Calculated properties

HSE06-D3(BJ)//r²SCAN+rVV10 predicts that the reaction O-[C4H12NSi]* + Ru(EtCp)2 → O-Ru(EtCp)* + [C4H12NSi]EtCp (Ru(EtCp)2 = bis(ethylcyclopentadienyl)ruthenium) at a full inhibitor layer of bis(dimethylamino)dimethylsilane (bound by SiMe2(NMe2)2 + H* → SiC4H12N* + C2H7N; 2.0 per nm²), less one molecule per cell, on β-Si$_{3}$N$_{4}$(0001) surface terminated with 6.0 OH nm⁻² and 6.0 NH nm⁻² (1.50 nm² supercell) (remark: not checked against measurements; from a constrained structure, not a true saddle; the slab has a lower form) has a transition-state energy (relative to the separated reactants) of 5.15 eV and an activation barrier (from the adsorbed state) of 6.36 eV. ωB97M-V//r²SCAN+rVV10 predicts that the reaction O-[C4H12NSi]* + Ta(NMe2)5 → O-Ta(NMe2)4* + [C4H12NSi]NMe2 (Ta(NMe2)5 = pentakis(dimethylamido)tantalum) at a full inhibitor layer of bis(dimethylamino)dimethylsilane (bound by SiMe2(NMe2)2 + H* → SiC4H12N* + C2H7N; 0.7 per nm²) on SiOCH model surface of methylated a-SiO$_{2}$ (2.8 Si-CH$_{3}$/nm², 1.4 OH/nm²) (1.45 nm² supercell) (remark: not checked against measurements; a higher saddle may lie on the way; from a constrained structure, not a true saddle; one patch of a glass that a learned potential made; the slab may have a lower form) has a transition-state energy (relative to the separated reactants) of 2.16 eV and an activation barrier (from the adsorbed state) of 3.01 eV. r²SCAN+rVV10 gives the reaction Mo(CO)6 → Mo(CO)5* + CO at a full inhibitor layer of butylamine (bound by BuNH2 + OH* → C4H10N* + H2O; 3.6 per nm²) on amorphous Al$_{2}$O$_{3}$ with 7.2 OH/nm² (1.11 nm² supercell) (remark: not checked against measurements; an unconfirmed saddle; one patch of a glass that a learned potential made; the slab has a lower form) a transition-state energy (relative to the separated reactants) of 0.79 eV and an activation barrier (from the adsorbed state) of 1.34 eV. RPBE//r²SCAN+rVV10 gives the reaction Mo(PhEt)2 → C16H19Mo* + H* (by C-H scission; Mo(PhEt)2 = bis(ethylbenzene)molybdenum) on bare Ru(0001) (1.01 nm² cell) (remark: r2SCAN+rVV10 missed its lab check on barriers; a structure isn't fully relaxed; crowded by its periodic images) a transition-state energy (relative to the separated reactants) of 0.78 eV. r²SCAN+rVV10 predicts that the reaction [C5H7O2]* + Hf(NEtMe)4 → NEtMe* + [C5H7O2]Hf(NEtMe)3* (Hf(NEtMe)4 = tetrakis(ethylmethylamido)hafnium) at a full inhibitor layer of acetylacetone (enol) (bound by Hacac → C5H7O2* + ½ H2; 2.7 per nm²) on bare Cu(111) (1.48 nm² cell) (remark: not checked against measurements; from a constrained structure, not a true saddle) has a transition-state energy (relative to the separated reactants) of -0.26 eV and an activation barrier (from the adsorbed state) of 0.91 eV. RPBE//r²SCAN+rVV10 predicts that the reaction C2H5O* + H2O → EtOH + OH* at a full inhibitor layer of ethanol (bound by EtOH → C2H5O* + ½ H2; 6.7 per nm²) on W (110), bare (1.48 nm² supercell) (remark: r2SCAN+rVV10 missed its lab check on layers' densities and losses) has a transition-state energy (relative to the separated reactants) of 0.29 eV and a reaction energy (from the separated reactants to the separated products) of -1.23 eV. HSE06-D3(BJ)//r²SCAN+rVV10 predicts that the reaction O-H* + MoO2Cl2 → O-MoO2Cl* + HCl at a full inhibitor layer of butanethiol (bound by BuSH + OH* → C4H9S* + H2O; 3.1 per nm²), less one molecule per cell, on amorphous Ta2O5 with 4.7 OH per nm² (1.27 nm² cell) (remark: not checked against measurements; an unconfirmed saddle; one patch of a glass that a learned potential made; the slab has a lower form) has a transition-state energy (relative to the separated reactants) of -0.51 eV, an activation barrier (from the adsorbed state) of 0.61 eV and a shift of the transition-state energy by the inhibitor (inhibited less uninhibited surface, each at its best site) of 0.86 eV. rev-vdW-DF2//r²SCAN+rVV10 predicts that the reaction O-H* + Hf(NEtMe)4 → O-Hf(NEtMe)3* + HNEtMe (Hf(NEtMe)4 = tetrakis(ethylmethylamido)hafnium) at a full inhibitor layer of trimethoxy(propyl)silane (bound by Si(nPr)(OMe)3 + H* → SiC5H13O2* + CH4O; 2.5 per nm²) on amorphous HfO$_{2}$ with 6.7 OH/nm² (1.19 nm² supercell) (remark: not checked against measurements; from a constrained structure, not a true saddle; one patch of a glass that a learned potential made) has a transition-state energy (relative to the separated reactants) of 3.49 eV, an activation barrier (from the adsorbed state) of 4.17 eV and a shift of the transition-state energy by the inhibitor (inhibited less uninhibited surface, each at its best site) of 5.25 eV.